Computed values

| compound | symmetry | case | method | remark | result |
|---|---|---|---|---|---|
| cubic SiC | F-43m, no. 216 | substitutional Al on the Si site at the Si-core 90° Shockley partial, Burgers vector 1/6⟨112⟩, line along ⟨110⟩, glide plane (111), core structure: glide set, with the double-period reconstruction, one defect per 12.3 Å of line | r2SCAN | - | dNN(Al), bulk, q = -1 1.97 angstrom; Löwdin charge of Al in the bulk, charge state -1 0.82 e |
| Al interstitial in a-HfAl2O5 | - | charge state +3, averaged over the lowest-energy site in each cell | r2SCAN | this method missed its lab check; a learned potential made the glass | d_min(Al–X), X = any neighbouring atom 1.76 angstrom |